Calculated properties

r2SCAN+rVV10 run on LiSO3Br [C2/m] finished: E_f = -1.49 eV per atom
r2SCAN+rVV10 run on C20H40CuN6O6 [P-1] finished: effective valence band density of states (300 K) = 8.1e+20 cm⁻³, E(VB) − E(VB−1) in the spin channel of the valence-band maximum = 0.74 eV, splitting between the highest spin-up and highest spin-down valence states = 0.43 eV